Q: What does r²SCAN+rVV10 give for a NiAg2Cu4(11-20) slab in R3m, rhombohedral (4.0 Å film) (remark: doubtful: it includes the strain energy of another functional's geometry)?
A: The surface formation energy is 1.7 J/m².

Q: What does LAK give for neutral antisite indium on the tantalum sublattice in BaInTaO5 in C2/c, monoclinic (32-atom cell)?
A: The theoretical max. energy gap near E_F is 2.414 eV and the theoretical ε(lowest unoccupied) − ε(highest occupied) is 0.516 eV.

Task: estimate the mBEEF result for Ta2Nb5 in C2/m, monoclinic.
Answer: electronic DOS in a window of about ±0.4 eV centered on the Fermi energy 1.346 states/eV per atom

Q: What does r²SCAN give for a 2D form of NbNiTe5 in Cmcm, orthorhombic (1 layer)?
A: The electronic DOS in a window of about ±0.2 eV centered on the Fermi energy is 0.276 states/eV per atom.

Task: estimate the HISS result for Se substituting for S (next to 2 Hg and 2 Zn) in MgHg3Zn2S6 in Cm (1 in 18).
Answer: theoretical max. energy gap near E_F 2.148 eV and theoretical ε(lowest unoccupied) − ε(highest occupied) 2.148 eV

Task: estimate the TM result for La2PdRh in Pm, monoclinic.
Answer: volume 24 Å^3/atom

Task: estimate the r²SCAN result for neutral interstitial hydrogen in Ba2SeH2 in P-3m1, trigonal (30-atom cell).
Answer: maximum atomic displacement in the host lattice 0.140 Å

Q: What does HSE06 give for strontium replacing scandium in Sc4C3 in I-43d, cubic (1 in 16)?
A: The theoretical max. energy gap near E_F is 1.084 eV and the theoretical ε(lowest unoccupied) − ε(highest occupied) is 0.000 eV.

Task: estimate the r²SCAN result for neutral interstitial hafnium in Hf3Fe2In in P4/mmm, tetragonal (24-atom cell).
Answer: electronic DOS in a window of about ±0.4 eV centered on the Fermi energy 0.650 states/eV per atom and spin polarization near E_F 14.42 %

Task: estimate the PBEsol result for hydrogen replacing oxygen (next to 1 In and 2 Ta) in wolframite indium tantalate (3.12% H).
Answer: theoretical max. energy gap near E_F 3.178 eV and theoretical ε(lowest unoccupied) − ε(highest occupied) 0.085 eV

Q: What does SevenNet-l3i5 (machine-learned potential) give for a HfTi2VO8(001) slab in Immm, orthorhombic (9.9 Å film)?
A: The surface formation energy is 0.7 J/m².

Q: What does PBEsol give for antimony replacing silicon in HfPtSi in Pnma, orthorhombic (1 in 8)?
A: The energy of substitution is 2.0 eV.

Q: What does SevenNet-0 (machine-learned potential) give for Ba3In2As3P in Cm, monoclinic?
A: The transverse elastic wave velocity in the polycrystal is 1.331 km s⁻¹ and the Debye temperature from elastic constants is 140.1 K.

Q: What does HSE06 give for a Ba2IrNiZn6(11-20) slab in R-3m, rhombohedral (9.9 Å film)?
A: The WF is 3.2 eV.

Task: estimate the PBEsol result for Ru5Ir in P-62m, hexagonal.
Answer: formation enthalpy 0.0 eV per atom

Task: estimate the HSE06 result for a Sr2NiCu(10-10) slab in P6_3/mmc, hexagonal (10.8 Å film).
Answer: electronic DOS in a window of about ±0.2 eV centered on the Fermi energy 0.471 states/eV per atom

Task: estimate the r²SCAN result for copper replacing iridium in V6IrNi in Pm-3, cubic (1 in 4).
Answer: energy of substitution 2.5 eV

Q: What does r²SCAN+SOC give for MgRh6SiAs3 in P-6m2, hexagonal?
A: The electronic DOS in a window of about ±0.4 eV centered on the Fermi energy is 0.435 states/eV per atom.

Q: What does PBEsol give for a MnFeAs(10-10) slab in P-62m, hexagonal (16.1 Å film)?
A: The surface formation energy is 1.9 J/m².

Task: estimate the PET-MAD-S 1.6 (machine-learned potential) result for a BaGaSbF(100) slab in P4/nmm, tetragonal (7.2 Å film).
Answer: surface formation energy 0.5 J/m²

Q: What does r²SCAN give for a (010) surface slab of Ca3Pd (about 10 Å thick)?
A: The WF is 2.7 eV.

Q: What does PBEsol give for a ZrMnGe2(101) slab in P4/nmm, tetragonal (10.4 Å film)?
A: The WF is 4.8 eV.

Task: estimate the r²SCAN result for a Mg2Co3Ga(10-10) slab in P6_3/mmc, hexagonal (12.6 Å film).
Answer: magnetic moment per atom 0.7 μB per atom

Q: What does r²SCAN give for a neutral missing tantalum atom in tantalum digermanide in P3_112, trigonal (27-atom cell)?
A: The electronic DOS in a window of about ±0.4 eV centered on the Fermi energy is 0.309 states/eV per atom.